When Heusler MnAu2Al is calculated with revPBE, the electronic DOS in a window of about ±0.2 eV centered on the Fermi energy is 0.401 states/eV per atom, the average Fermi velocity is 8.078 10⁵ m/s, the spin polarization near the Fermi level is -27.48 % and the largest local magnetic moment (spin contribution) is 3.709 μB. We ran PW91 on monoclinic Ir2PtNiSi4 (Pm) (biaxial ε_∥ = -1.2%, (100) plane) and found that its electronic DOS in a window of about ±0.2 eV centered on the Fermi energy is 0.229 states/eV per atom. When hexagonal TiCoGe (P-62m) (biaxial ε_∥ = -0.8%, (0001) plane) is calculated with PBEsol, the electronic DOS in a window of about ±0.2 eV centered on the Fermi energy is 0.776 states/eV per atom, the largest local magnetic moment (spin contribution) is 0.000 μB, the E_strain is 1.433 meV/atom and the mean biaxial stress (tension positive) is -2.166 GPa. We ran TPSS on hexagonal PtSb (P6_3/mmc) (under an applied pressure of 7.5 GPa) and found that its electronic DOS in a window of about ±0.2 eV centered on the Fermi energy is 0.395 states/eV per atom and its average Fermi velocity is 7.917 10⁵ m/s. When Sr2GaAl2Ge (Pmm2) (-0.75% biaxial strain in the (100) plane) is calculated with PBE, the electronic DOS in a window of about ±0.2 eV centered on the Fermi energy is 0.354 states/eV per atom. When tetragonal CoNi6Cu (P4/mmm) (+1.6% [001] uniaxial strain, lateral dimensions fixed) is calculated with optB88-vdW, the electronic DOS in a window of about ±0.2 eV centered on the Fermi energy is 1.191 states/eV per atom, the spin polarization near the Fermi level is -71.95 % and the largest local magnetic moment (spin contribution) is 1.688 μB. We ran vdW-DF-cx on hcp Cd and found that its electronic DOS in a window of about ±0.2 eV centered on the Fermi energy is 0.249 states/eV per atom and its average Fermi velocity is 13.04 10⁵ m/s. We ran revPBE on trigonal Fe2Ni (P-3m1) (biaxial ε_∥ = -0.75%, (10-10) plane) and found that its electronic DOS in a window of about ±0.2 eV centered on the Fermi energy is 1.214 states/eV per atom, its average Fermi velocity is 2.707 10⁵ m/s, its spin polarization near the Fermi level is -48.91 % and its largest local magnetic moment (spin contribution) is 2.459 μB. We ran PBEsol on MoCoSi2 (P4/mmm) and found that its electronic DOS in a window of about ±0.2 eV centered on the Fermi energy is 0.755 states/eV per atom and its average Fermi velocity is 3.478 10⁵ m/s. We ran LDA on orthorhombic AuGaOSe (Pmm2) (under an applied pressure of 2 GPa) and found that its electronic DOS in a window of about ±0.2 eV centered on the Fermi energy is 0.405 states/eV per atom. We ran PBEsol on NiAs-type ScTe (P6_3/mmc) (biaxial ε_∥ = +3%, (0001) plane) and found that its electronic DOS in a window of about ±0.2 eV centered on the Fermi energy is 0.762 states/eV per atom, its E_strain is 7.676 meV/atom and its mean biaxial stress (tension positive) is 1.624 GPa. When cubic TaTiW2 (F-43m) is calculated with PBEsol, the electronic DOS in a window of about ±0.2 eV centered on the Fermi energy is 1.088 states/eV per atom, the average Fermi velocity is 5.441 10⁵ m/s, the G_Hill is 81.34 GPa, the Young's modulus (Voigt–Reuss–Hill average) is 218.9 GPa, the c11 is 347.0 GPa and the c12 is 180.7 GPa.